{"formula": "TiCrGaC", "sg": "P63mc, #186", "xc": "DFT-r2SCAN", "volume [Å³ per atom]": 12}
{"formula": "C14H28N12O10", "sg": "P-1, #2", "xc": "r²SCAN+rVV10", "mean Bader charge (C) [e]": 1.24, "mean Bader charge (H) [e]": 0.41, "mean Bader charge (O) [e]": -1.27, "mean Bader charge (N) [e]": -1.34}
{"formula": "Ba2MgIn2Sb4", "sg": "C2/m", "xc": "r²SCAN+rVV10", "remark": "metallic, and in good metals electrons carry most of the heat", "bulk over shear modulus": 1.97, "longitudinal sound speed [km/s]": 3.24, "transverse sound speed [km/s]": 1.78, "mean sound speed [km/s]": 1.99, "Debye temperature [K]": 187, "minimum lattice thermal conductivity [W/(m K)]": 0.38}
{"formula": "Pr2TiO5", "sg": "Pnma, #62", "xc": "DFT-r2SCAN", "elastic constant (C44) [GPa]": 76.3, "elastic constant (C55) [GPa]": 54.6, "elastic constant (C66) [GPa]": 64.7}
{"formula": "CaPdPtIn5", "sg": "Imm2, #44", "xc": "DFT-r2SCAN", "plasma frequency [eV]": 4.77, "rms Fermi velocity [×10⁵ m/s]": 8.31, "resistivity times mean free path [×10⁻¹⁶ Ω m²]": 18.9, "lowest plasma frequency [eV]": 4.44, "highest plasma frequency [eV]": 5.27, "resistivity times mean free path along best axis [×10⁻¹⁶ Ω m²]": 15.5}
{"formula": "Ce2NdTb3N6", "sg": "C2/m, #12", "xc": "DFT-HSE06", "remark": "4f levels left out", "calculated band gap [eV]": 0.0}
{"formula": "C13H10INO4", "sg": "P-1", "xc": "r²SCAN+rVV10", "mean Bader basin volume (C) [Å³]": 8.9, "mean Bader basin volume (H) [Å³]": 6.3, "mean Bader basin volume (O) [Å³]": 16.8, "mean Bader basin volume (N) [Å³]": 15.2, "mean Bader basin volume (I) [Å³]": 43.1}
{"formula": "Sr2CuO2F2", "sg": "I4/mmm, #139", "xc": "DFT-HSE06", "calculated band gap [eV]": 2.2}
{"formula": "BaPdPb2Sn", "sg": "I4mm, #107", "xc": "DFT-r2SCAN", "nearest neighbours (Pd–Sn) [Å]": 2.62, "nearest neighbours (Pd–Pb) [Å]": 2.79, "nearest neighbours (Ba–Sn) [Å]": 3.69}
{"formula": "PdSCl4", "sg": "C2/c, #15", "xc": "r²SCAN+rVV10", "distance to the next valence band [eV]": 0.00}
{"formula": "CuFeRhO4", "sg": "P4122", "xc": "r²SCAN+U", "electrons per atom (filled shells, O 2p)": 5.1, "band centre from the valence band top (filled shells, O 2p) [eV]": -4.45}
{"formula": "GaNb2F11", "sg": "Ibam, #72", "xc": "DFT-r2SCAN", "gap slope with pressure [meV/GPa]": -664, "calculated gap slope with log volume [eV]": 9.88, "calculated least direct gap slope with log volume [eV]": 9.61, "hydrostatic bulk modulus [GPa]": 14.9}
{"formula": "Y2Cu3Al5", "sg": "Ibam, #72", "xc": "DFT-r2SCAN", "states at the Fermi level per eV per atom of its element (Y 4d)": 0.67, "states at the Fermi level per eV per atom of its element (Cu 3d)": 0.081, "states at the Fermi level per eV per atom of its element (Al 3p)": 0.24}
{"formula": "K3TaPo2Se2", "sg": "Fmm2, #42", "xc": "r²SCAN+rVV10", "distance to the next valence band [eV]": 0.30}
{"formula": "BaCa2Ag6", "sg": "P6/mmm, #191", "xc": "DFT-r2SCAN", "plasma frequency [eV]": 4.51, "rms Fermi velocity [×10⁵ m/s]": 7.70, "resistivity times mean free path [×10⁻¹⁶ Ω m²]": 19.7, "lowest plasma frequency [eV]": 3.95, "highest plasma frequency [eV]": 4.77, "resistivity times mean free path along best axis [×10⁻¹⁶ Ω m²]": 17.8}
{"formula": "Sc2TiB6", "sg": "P6/mmm, #191", "xc": "DFT-r2SCAN", "nearest neighbours (B–B) [Å]": 1.76, "nearest neighbours (Ti–B) [Å]": 2.46, "nearest neighbours (Sc–B) [Å]": 2.49}